Simulation summary

BaNi3Li2 (P6/mmm) | DFT (PBEsol) | formation energy 0.1 eV/atom
MgHgS2 (R-3m) | HSE06 hybrid DFT | formation energy -0.8 eV/atom
CsBiN (C2/m) | HSEsol | volume 37 Å³/atom
Sc3FeO (Pm-3m), -1.5% biaxial strain in the (111) plane, other dimensions held | r2SCAN meta-GGA | density of states within about 0.2 eV of the Fermi level 0.917 states/eV per atom | spin polarisation near the Fermi level 40.18 % | largest spin moment on one atom 2.815 μB | energy relative to the unstrained cell 5.952 meV/atom | mean in-plane stress, positive in tension -4.078 GPa
MgZn4O5 (I4/mmm), -0.75% biaxial strain in the (100) plane | DFT (PBEsol) (remark: doubtful: two programs disagree under PBEsol) | calculated band gap 1.2 eV [experimental value: Zn0.8Mg0.2O (alloy, wurtzite, P63mc): optical gap = 3.75 eV (film, 300 K, nominal composition, Mg fraction 0.1725 by EDX, Tauc plot of absorption)]
Ga2Al5P4Sb3 (R3m), +3% biaxial strain in the (11-20) plane | DFT (PBEsol) | lowest optical phonon at the zone centre (negative if imaginary) 33.71 cm⁻¹
ErSBr (Pmmn) | r2SCAN-L (remark: doubtful: it includes the strain energy of another functional's geometry) | formation energy -2.3 eV/atom
Mg3Cd3HfO8 (C2/m) | MACE-MPA-0 (machine-learned potential) | formation energy -2.2 eV/atom
Cs2AuI (R-3m) | r2SCAN meta-GGA (remark: without LO-TO splitting) | highest zone-center phonon 65 cm-1
CuTl3As2Se2 (P-4m2) | r2SCAN meta-GGA | density 7.237 g/cm³ | mean distance to the nearest neighbour 2.602 Å | lattice constant a 4.344 Å | lattice constant c 11.97 Å | mean distance from the Tl site to its 4 nearest neighbours 2.708 Å
Ba3Pt3AlZn2In3 (Cm) | PET-OMat-S (machine-learned potential) | bulk modulus 48 GPa
Ti3Ru4Cu (R-3m) | DFT (PBEsol) | bulk modulus 233 GPa
V5Ag (Cmmm) | PET-MAD-S 1.6 (machine-learned potential) (remark: without LO-TO splitting) | highest zone-center phonon 276 cm-1
La2LuZr3Ga4 (C222) | PET-OMAD-S (machine-learned potential) | volume 23 Å³/atom
SnPS3 (R-3) | DD-r2SCANH | calculated smallest direct gap 2.668 eV
Na2RuBr6 (Fm-3m) | PBEsol+DMFT | largest lasting moment of a d shell in the paramagnet 1.728 μB | largest instantaneous moment of a d shell 2.133 μB
ZrS3 (P21/m) | GFN1-xTB (tight binding) (remark: doubtful: it relaxed to a cell whose proportions differ from the given one's by over 8%) | calculated band gap 1.0 eV [experimental value: optical gap = 2.2 eV (ZrSe3 type, optical absorption)]
TaW4Mo (Cmm2) | EAM (force field) | shear modulus (Hill average) 131.9 GPa | Young's modulus (Hill average) 342.3 GPa | Poisson's ratio (Hill average) 0.297 | longitudinal speed of sound in a polycrystal 5.127 km/s | transverse speed of sound in a polycrystal 2.755 km/s | elastic Debye temperature 362.6 K
Zr3Au6Fe2Co (C2/m) | HSE06 hybrid DFT | density of states within about 0.4 eV of the Fermi level 0.344 states/eV per atom | shear modulus (Hill average) 68.26 GPa | Young's modulus (Hill average) 181.0 GPa | Poisson's ratio (Hill average) 0.326 | longitudinal speed of sound in a polycrystal 4.370 km/s | transverse speed of sound in a polycrystal 2.221 km/s
HfW (P4/nmm) | PET-OMat-S (machine-learned potential) (remark: without LO-TO splitting) | highest zone-center phonon 190 cm-1
Li3SbSe4 (I-42m) | HSE06 hybrid DFT | volume 25 Å³/atom
alpha-ThSi2-type LaSi2 (I41/amd) | BEEF-vdW | density of states within about 0.2 eV of the Fermi level 0.520 states/eV per atom
Y4FeRuNi2 (I4/mmm), -2.25% biaxial strain in the (110) plane, other dimensions held | r2SCAN meta-GGA | calculated band gap 0.0 eV
Ba2STe (P4/mmm) | AM05 | volume 38 Å³/atom